DFT results

Compound, System, Functional, Remark, Result
amorphous phase of InGaZnO₄ (3 K/ps quench), "O atom (bonded to 1 In and 3 Ga; to 3 Ga without the defect; 2.63 Å from the defect) at an O vacancy (charge +2; the missing O was bonded to 2 In and 2 Ga; nearest metals Ga at 2.0 Å, Ga at 2.3 Å, In at 2.5 Å, In at 2.5 Å and Ga at 3.0 Å)", LAK on r²SCAN geometries, such values missed their lab check; a learned potential made the glass, quadrupole coupling C_Q of ¹⁷O 1.75 MHz
a-In–Ga–Zn–O with cation ratio In:Ga:Zn = 4:2:3, "O atom (bonded to 1 In and 3 Zn; 3.00 Å from the defect) at an O vacancy holding two H (charge +2; as one H on metal and a hydroxyl; the missing O was bonded to 1 In, 1 Ga and 2 Zn; nearest metals Ga at 1.8 Å, Zn at 2.1 Å, In at 2.5 Å, Zn at 2.9 Å and Zn at 3.5 Å)", LAK on r²SCAN geometries, such values missed their lab check; a learned potential made the glass, quadrupole coupling C_Q of ¹⁷O 1.84 MHz
a-In–Ga–Zn–O with cation ratio In:Ga:Zn = 1:1:2, "O atom (bonded to 2 In, 1 Ga and 1 Zn; 3.33 Å from the defect) at an O vacancy (charge 0; the missing O was bonded to 2 In and 2 Zn; nearest metals Zn at 1.7 Å, In at 1.8 Å, In at 2.5 Å, Zn at 2.6 Å and Zn at 3.5 Å)", r²SCAN, such values missed their lab check; a learned potential made the glass, quadrupole coupling C_Q of ¹⁷O 4.84 MHz; field-gradient asymmetry η 0.30
amorphous oxide of Ga and Zn in the atomic ratio 5:1, "O atom (bonded to 3 Ga at 1.86 to 1.90 Å) (the 3rd highest in coupling of 3 such), defect-free, quenched sample 2", LAK on r²SCAN geometries, such values missed their lab check; a learned potential made the glass, quadrupole coupling C_Q of ¹⁷O 4.29 MHz
amorphous oxide of In and Ga in the atomic ratio 1:1, "O atom (bonded to 2 In and 1 Ga; 2.73 Å from the defect) at an O vacancy (charge +2; the missing O was bonded to 1 In and 3 Ga; nearest metals In at 2.0 Å, Ga at 2.3 Å, Ga at 2.5 Å, Ga at 2.6 Å and Ga at 2.9 Å)", r²SCAN, "such values missed their lab check; a learned potential made the glass; the sign means little, as η is near 1", quadrupole coupling C_Q of ¹⁷O 4.55 MHz; field-gradient asymmetry η 0.97
am-Ga₂O₃, "O atom (bonded to 4 Ga; 2.20 Å from the defect) at an O vacancy holding one H (charge -1; as H on metal; the missing O was bonded to 3 Ga; nearest metals Ga at 1.8 Å, Ga at 1.9 Å, Ga at 2.4 Å, Ga at 3.3 Å and Ga at 3.6 Å)", LAK on r²SCAN geometries, "such values missed their lab check; a learned potential made the glass; metals trap two of the electrons, and in HSE06 such forms are almost never as stable as charge +1", quadrupole coupling C_Q of ¹⁷O 2.76 MHz
amorphous In-Ga-Zn oxide (In:Ga:Zn = 1:3:2), "O atom (bonded to 1 In, 2 Ga and 1 Zn at 1.88 to 2.19 Å), defect-free, quenched sample 3", r²SCAN, such values missed their lab check; a learned potential made the glass, quadrupole coupling C_Q of ¹⁷O -2.32 MHz; field-gradient asymmetry η 0.40
a-In–Ga–Zn–O with cation ratio In:Ga:Zn = 5:1:3, "O atom (bonded to 2 In and 2 Zn; 3.80 Å from the defect) at interstitial H (charge -1; as H on metal; nearest metals In at 1.8 Å, In at 2.3 Å, In at 2.4 Å, Zn at 2.7 Å and In at 3.4 Å)", r²SCAN, such values missed their lab check; a learned potential made the glass; usually not the lowest form at this charge; includes a lasting rearrangement of the glass, quadrupole coupling C_Q of ¹⁷O 2.45 MHz; field-gradient asymmetry η 0.50
a-In–Ga–Zn–O with cation ratio In:Ga:Zn = 5:1:6, "O atom (bonded to 2 In and 2 Zn; 3.46 Å from the defect) at an O vacancy (charge 0; the missing O was bonded to 2 In and 2 Zn; nearest metals Zn at 1.7 Å, In at 1.8 Å, In at 2.0 Å, Zn at 2.4 Å and Zn at 3.1 Å)", HSE06 on r²SCAN geometries, such values missed their lab check; a learned potential made the glass, quadrupole coupling C_Q of ¹⁷O 3.01 MHz
amorphous oxide of In and Ga in the atomic ratio 2:1, "O atom (bonded to 3 In and 1 Ga; 2.55 Å from the defect) at interstitial H (charge -1; as H on metal; nearest metals In at 1.8 Å, In at 2.2 Å, In at 2.5 Å, In at 3.0 Å and In at 3.2 Å)", HSE06 on r²SCAN geometries, such values missed their lab check; a learned potential made the glass; usually not the lowest form at this charge; includes a lasting rearrangement of the glass, quadrupole coupling C_Q of ¹⁷O -3.57 MHz
amorphous In-Ga-Zn oxide (In:Ga:Zn = 2:1:1), "O atom (bonded to 3 In and 1 Ga at 1.82 to 2.35 Å), defect-free, quenched sample 4", HSE06 on r²SCAN geometries, such values missed their lab check; a learned potential made the glass, quadrupole coupling C_Q of ¹⁷O -3.53 MHz
amorphous In-Ga-Zn oxide (In:Ga:Zn = 10:1:1), "O atom (bonded to 4 In; 2.99 Å from the defect) at an O vacancy holding one H (charge -1; as H on metal; the missing O was bonded to 3 In; nearest metals In at 2.1 Å, In at 2.2 Å, In at 2.4 Å, Ga at 2.9 Å and In at 3.5 Å)", LAK on r²SCAN geometries, "such values missed their lab check; a learned potential made the glass; it may ionize in a larger cell; metals trap two of the electrons, and in HSE06 such forms are almost never as stable as charge +1; includes a lasting rearrangement of the glass", quadrupole coupling C_Q of ¹⁷O 1.12 MHz
amorphous oxide of Ga and Zn in the atomic ratio 1:1, "O atom (bonded to 3 Ga; 2.82 Å from the defect) at interstitial H (charge -1; as H on metal; nearest metals Zn at 1.6 Å, Ga at 2.2 Å, Ga at 2.4 Å, Ga at 2.9 Å and Ga at 3.0 Å)", HSE06 on r²SCAN geometries, such values missed their lab check; a learned potential made the glass; usually not the lowest form at this charge, quadrupole coupling C_Q of ¹⁷O 6.49 MHz
amorphous oxide of In and Ga in the atomic ratio 1:5, "O atom (bonded to 3 Ga at 1.84 to 2.10 Å), defect-free, quenched sample 2", HSE06 on r²SCAN geometries, such values missed their lab check; a learned potential made the glass, quadrupole coupling C_Q of ¹⁷O 4.23 MHz
amorphous In-Ga-Zn oxide (In:Ga:Zn = 1:1:4), "O atom (bonded to 1 In and 3 Zn; 2.77 Å from the defect) at an O vacancy holding one H (charge +1; as H on metal; the missing O was bonded to 1 Ga and 3 Zn; nearest metals Ga at 1.7 Å, Zn at 1.9 Å, Zn at 2.5 Å, Zn at 2.6 Å and Zn at 3.2 Å)", r²SCAN, such values missed their lab check; a learned potential made the glass; includes a lasting rearrangement of the glass, quadrupole coupling C_Q of ¹⁷O -2.62 MHz; field-gradient asymmetry η 0.64
amorphous In-Ga-Zn oxide (In:Ga:Zn = 2:1:3), "O atom (bonded to 1 In and 3 Zn at 1.96 to 2.18 Å), defect-free, quenched sample 2", HSE06 on r²SCAN geometries, such values missed their lab check; a learned potential made the glass, quadrupole coupling C_Q of ¹⁷O -3.21 MHz
amorphous In2O3, "O atom (bonded to 3 In; 3.03 Å from the defect) at interstitial H (charge +1; as a hydroxyl; nearest metals In at 2.7 Å, In at 2.7 Å, In at 2.7 Å, In at 2.8 Å and In at 2.9 Å)", HSE06 on r²SCAN geometries, such values missed their lab check; a learned potential made the glass, quadrupole coupling C_Q of ¹⁷O 4.77 MHz
a-In–Ga–Zn–O with cation ratio In:Ga:Zn = 1:2:1, "O atom (bonded to 2 Ga and 1 Zn; 2.88 Å from the defect) at an O vacancy holding one H (charge +1; as H on metal; the missing O was bonded to 1 In, 1 Ga and 1 Zn; nearest metals Ga at 1.7 Å, Zn at 1.9 Å, In at 2.9 Å, Zn at 3.5 Å and Ga at 3.5 Å)", HSE06 on r²SCAN geometries, such values missed their lab check; a learned potential made the glass; includes a lasting rearrangement of the glass, quadrupole coupling C_Q of ¹⁷O 4.85 MHz
amorphous oxide of In and Zn in the atomic ratio 1:2, "O atom (bonded to 1 In and 3 Zn at 1.92 to 2.09 Å), defect-free, quenched sample 1", r²SCAN, such values missed their lab check; a learned potential made the glass, quadrupole coupling C_Q of ¹⁷O 1.30 MHz; field-gradient asymmetry η 0.83
a-In–Ga–Zn–O with cation ratio In:Ga:Zn = 2:1:2, "O atom (bonded to 1 In and 3 Zn; 1.67 Å from the defect) at interstitial H (charge +1; as a hydroxyl; nearest metals Zn at 2.5 Å, Zn at 2.5 Å, Zn at 2.5 Å, In at 2.6 Å and In at 2.7 Å)", r²SCAN, such values missed their lab check; a learned potential made the glass; the structure isn't a minimum in HSE06, quadrupole coupling C_Q of ¹⁷O -2.17 MHz; field-gradient asymmetry η 0.46
amorphous oxide of Ga and Zn in the atomic ratio 1:2, "O atom (bonded to 1 Ga and 3 Zn at 1.86 to 2.16 Å), defect-free, quenched sample 2", HSE06 on r²SCAN geometries, such values missed their lab check; a learned potential made the glass, quadrupole coupling C_Q of ¹⁷O 2.10 MHz
amorphous In-Zn oxide (In:Zn = 1:1), "O atom (bonded to 1 In and 3 Zn; 2.62 Å from the defect) at an O vacancy holding two H (charge +2; as one H on metal and a hydroxyl; the missing O was bonded to 3 In and 1 Zn; nearest metals Zn at 1.9 Å, In at 2.2 Å, In at 2.2 Å, In at 2.7 Å and Zn at 3.3 Å)", HSE06 on r²SCAN geometries, such values missed their lab check; a learned potential made the glass; the structure isn't a minimum in HSE06, quadrupole coupling C_Q of ¹⁷O -2.43 MHz